formula  system  theory  remark  log10 of the equilibrium fractional coverage by the intact molecule, ignoring reactions (250 °C)
amorphous SiO₂ surface with an OH density of 4.1 nm⁻²  tetrakis(ethylmethylamido)hafnium adsorbed on a full inhibitor layer of butylphosphonic acid (bound by BuPO3H2 + OH* → PC4H10O3* + H2O; 3.4 per nm²), in-plane cell area 1.45 nm², pressure of the gas 10 Pa  transition-state theory on ωB97M-V//r2SCAN+rVV10  not checked against measurements; one patch of a glass that a learned potential made; the slab has a lower form; with estimated vibrations  -6.7